{"compound": "amorphous ZrF4", "system": "ligand transfer F* + TiCl4 → Cl* + TiFCl3, which hands Cl to a top Zr atom (originally bonded to 6 F), 1.39 nm² cell", "method": "transition-state theory on rev-vdW-DF2//r2SCAN+rVV10", "remark": "r2SCAN+rVV10 missed its lab check on barriers; a higher saddle may lie on the way; one site of one small amorphous model; the products lie above the transition state", "log10 of the rate per vacant site in s⁻¹ for barrier crossing from the gas phase, 1 Torr and 150 °C": 2.9, "log10 of the rate per vacant site in s⁻¹ for barrier crossing from the gas phase, 1 Torr and 250 °C": 2.4, "log10 of the rate per vacant site in s⁻¹ for barrier crossing from the gas phase, 1 Torr and 350 °C": 2.1}
{"compound": "β-Si3N4(0001) with 6.0 NH2 and 6.0 NH per nm²", "system": "Si atom (in C2H10N3Si; bonded to H and 2 N, and to N of the surface) of the adsorbed product of the step N-SiH(NMe2)2* + N2H4 → N-SiH(NMe2)(NHNH2)* + HNMe2 (earlier: SiH(NMe2)3 binds at N-H and loses NMe2 as HNMe2), coverage 0.67 per nm²", "method": "r2SCAN ΔSCF on r2SCAN+rVV10 geometries", "remark": "its lab check passed, but had no case like this; the product may have lower forms", "binding energy E_b of the silicon 2p3/2 level with respect to the vacuum level of the surface without adsorbates (calibrated to one measured line) [eV]": 105.14, "binding energy offset of the silicon 2p3/2 photoemission peak from the substrate's own peak [eV]": 0.47, "initial-state contribution to the Si 2p3/2 core-level shift relative to the substrate peak [eV]": 0.02, "Si 2p3/2 core-level shift from the substrate line (final-state part only) [eV]": 0.45}
{"compound": "amorphous Ga₂O₃", "system": "Ga atom (bonded to 5 O; 3.65 Å from the defect) at an O vacancy (charge +2; the missing O was bonded to 3 Ga; nearest metals Ga at 1.4 Å, Ga at 2.0 Å, Ga at 2.3 Å, Ga at 2.7 Å and Ga at 3.3 Å)", "method": "r²SCAN", "remark": "not checked against measurements; a learned potential made the glass; without the cell's charged background, about 0.2 eV higher per unit of positive charge; with the core hole its sign may differ", "initial-state Ga 1s core-level binding energy shift relative to the Ga average in the defect-free film [eV]": -0.07, "initial-state gallium 1s core-electron binding energy minus that of the same atom without the defect [eV]": -0.07}
{"compound": "amorphous oxide with a metal composition of In:Ga:Zn = 5:1:3", "system": "O atom (bonded to 1 In, 1 Ga and 2 Zn; 2.69 Å from the defect) at an O vacancy holding one H (charge +1; as H on metal; the missing O was bonded to 2 In and 2 Zn; nearest metals Zn at 1.8 Å, In at 2.2 Å, In at 2.2 Å, Zn at 2.9 Å and Zn at 3.5 Å)", "method": "HSE06 on r2SCAN geometries", "remark": "such values missed their lab check; a learned potential made the glass", "C_Q (e²qQ/h) of ¹⁷O [MHz]": 1.92}
{"compound": "uncovered (111) face of iridium", "system": "loss peak (mostly the umbrella of CH3 bonded to O) in the infrared difference spectrum (after less before, reacting groups only, field normal to the surface, 20 cm-1 line width) of the step OMe* + H* → MeOH (earlier: MeOH dissociates at a bond to H), slab model with a cell area of 1.0 nm²", "method": "r2SCAN+rVV10", "remark": "such values missed their lab check in r2SCAN+rVV10; the product may have lower forms", "band position (harmonic approximation) [cm⁻¹]": 1411}
{"compound": "interstitial H near the interface of SiO2 on relaxed Si0.25Ge0.75(001)", "system": "0.6 Å into the Si0.25Ge0.75 from interface 2, bonded to 2 Si at charge +1, bonded to 1 Si at charge -1", "method": "TASK", "remark": "one site in one model; one charge is only metastable; its rebonding leaves an atom further out short of a bond; the same calculation in HSE06 missed its lab check", "thermodynamic charge transition level ε(0/-1) referenced to the Si₀.₂₅Ge₀.₇₅ valence band maximum [eV]": -0.15}
{"compound": "monoclinic HfO2", "space_group": "P21/c", "system": "Ca on Hf's site next to Si on Hf's site, charge -1, spin 1/2, about C1 symmetry, nucleus: O with 1 Si at 1.83 Å and 2 Hf at 2.12 Å, 2.48 Å from the atom with the most spin", "method": "DD-PBE0 on HSE06 geometries", "remark": "this charge is never the stable one", "isotropic part of the ¹⁷O hyperfine tensor [MHz]": -2.90, "¹⁷O anisotropic HFCC A_aniso (A∥ = A_iso + 2A_aniso) [MHz]": -3.35, "quadrupolar coupling constant χ of oxygen-17 [MHz]": -2.83, "Voronoi spin population of the atom [electrons]": 0.017}
{"compound": "clean GaAs(110) under +3.0% biaxial strain", "system": "reaction Ga(CH3)3(g) → Ga(CH3)2* + CH3* (dissociative adsorption; Ga(CH3)2 goes to the As atom and CH3 to the Ga atom) at two bonded surface atoms (bare Ga and bare As), 1.44 nm² simulation cell", "method": "r2SCAN+rVV10", "remark": "not checked against measurements", "adsorption energy prior to reaction, negative for binding [eV]": -0.96, "reaction energy relative to the separated reactants [eV]": -1.46}
{"compound": "Si1 Ti1", "space_group": "Pnma, orthorhombic", "system": "ruthenium in an interstitial position", "method": "RPBE on r2SCAN geometries", "remark": "not checked against measurements", "Ru defect formation energy (reference: elemental bulk Ru) [eV]": 3.19}
{"compound": "low quartz (SiO₂)", "system": "cadmium on the silicon site, charge +1, spin 3/2, about C1 symmetry, nucleus: O with 1 Si at 1.67 Å, with the most spin", "method": "HSE06", "remark": "a lower, rearranged state exists", "smallest-magnitude principal value of the ¹⁷O hyperfine tensor [MHz]": 18.9, "¹⁷O principal hyperfine coupling constant (middle by magnitude) [MHz]": 20.9, "largest-magnitude principal value of the ¹⁷O hyperfine tensor [MHz]": -109, "A_iso^core(¹⁷O) [MHz]": 39.4}
{"compound": "ordered Hf₀.₅Zr₀.₅O₂", "space_group": "Pc, monoclinic", "system": "scandium on the hafnium site neighboring scandium on the hafnium site, spin-1/2 center of approximate C1 symmetry in the -1 charge state, polar o-phase, Hf and Zr ordered on alternate (001) planes", "method": "PBEsol on HSE06 geometries", "remark": "this charge is never the stable one", "net spin magnetization summed over all Hf sites [electrons]": 0.00, "net spin magnetization summed over all O sites [electrons]": 1.04, "net spin magnetization summed over all Sc sites [electrons]": -0.02, "net spin magnetization summed over all Zr sites [electrons]": -0.02}
{"compound": "N2 Ta1 Ti1", "space_group": "I4₁/amd, tetragonal", "system": "O trapped at a vacancy of N, O adjacent to 3 Ta, 3 Ti, 2 N (vacancy creation included, O₂(g) reservoir, removed N to the pure element)", "method": "PBEsol on rescaled r2SCAN geometries", "remark": "not checked against measurements; the real crystal is probably full of vacancies, unlike this ideal one", "E_sol (no ZPE) [eV]": -1.12, "dissolution energy with r2SCAN zero-point correction [eV]": -1.11}
{"compound": "F-terminated amorphous Al₂O₃ (7.2 F nm⁻²)", "system": "O atom (bonded to C) of intact adsorbed CO2, at a coverage of 0.90/nm²", "method": "HSE06 ΔSCF on r2SCAN+rVV10 geometries", "remark": "not checked against measurements; one small patch, and a learned potential made the glass; the surface is metastable, as it has a lower form; less sure, as electrons probably drifted into a level that the hole pulls down", "O 1s binding energy shift relative to O bonded to C in gas-phase CO₂ [eV]": 1.01}
{"compound": "amorphous oxide with a metal composition of In:Ga:Zn = 10:1:1", "system": "O atom (bonded to 2 In, 1 Ga and 1 Zn; 2.99 Å from the defect) at an O vacancy with one H 2.5 Å away (charge -1; as H on metal; the missing O was bonded to 3 In and 1 Ga; the metals nearest to the vacant site are Ga at 1.6 Å, In at 2.1 Å, In at 2.2 Å, In at 2.4 Å and In at 3.6 Å)", "method": "LAK on r2SCAN geometries", "remark": "such values missed their lab check; a learned potential made the glass; the structure isn't a minimum in HSE06; metals trap two of the electrons, and in HSE06 such forms are almost never as stable as charge +1", "C_Q (e²qQ/h) of ¹⁷O [MHz]": -2.35}
{"compound": "Hf", "space_group": "P6₃/mmc, hexagonal", "system": "cadmium substitutional", "method": "r²SCAN", "remark": "not checked against measurements", "Cd defect formation energy (reference: elemental bulk Cd) [eV]": 0.12}
{"compound": "wurtzite AlN", "space_group": "P63mc", "system": "Mg on Al's site next to S on N's site, charge 0, atom: Mg with 4 N at 1.99 to 2.54 Å and 1 S at 2.34 Å, part of the defect", "method": "PBEsol ΔSCF on r2SCAN geometries", "remark": "such values missed their lab check, which had only other elements; the frozen core may make Mg's shifts 10 to 20% too large", "Mg 2p core-level binding energy shift relative to substitutional Mg on the Al site in charge state -1 [eV]": 0.57}